At the DFT-LDA level, α-SnS [Pnma, no. 62] (at a (100) biaxial strain of +2.4%) shows a calculated width of the largest electronic gap close to E<sub>F</sub> of 1.009 eV and a calculated HOMO-LUMO energy gap ΔE<sub>HL</sub> of 1.009 eV. When unstrained SnS (orthorhombic, Pnma) is measured, the band gap is 1.11 eV (single crystal, 77 K, indirect, optical absorption).
At the HSE06@PBE level, an YAl<sub>3</sub>N<sub>4</sub>(010) slab [Cm, no. 8] (t<sub>film</sub> = 8.2 Å) shows an IP of 5.13 eV.
According to DFT-LDA, a ScInO<sub>3</sub>(0001) slab [R-3, no. 148] (t<sub>film</sub> = 19.2 Å) has an IP of 6.58 eV.
According to DFT-LDA, a Re<sub>3</sub>N(11-20) slab [P-6m2, no. 187] (t<sub>film</sub> = 4.2 Å) (remark: doubtful: it includes the strain energy of another functional's geometry) has a surface energy σ of 4.11 J m-2.
According to DFT (PBEsol), a NiAs-type CrSb(11-20) slab [P6<sub>3</sub>/mmc, no. 194] (t<sub>film</sub> = 5.9 Å) has a surface energy σ of 1.34 J m-2.
According to DFT (PBEsol), a sheet of Sb3GaSe2Te4 [Cm] (2 layers) (remark: doubtful: the gap is so narrow that the bands may be crossed or inverted) has a calculated VBM–CBM gap of 0.11 eV.
At the RPBE level, the (11-20) surface of In2AlP2As [P3m1] (6.1 Å film) shows an electron affinity of 4.50 eV.
At the HSE06 hybrid DFT level, a neutral N vacancy (V<sub>N</sub>) (site 3 of 4) in α-Si<sub>3</sub>N<sub>4</sub> (simulation box of 28 atoms) (remark: doubtful) shows a net μ<sub>spin</sub> per cell of 0.000 μ_B and a largest on-site spin moment of 0.000 μ_B.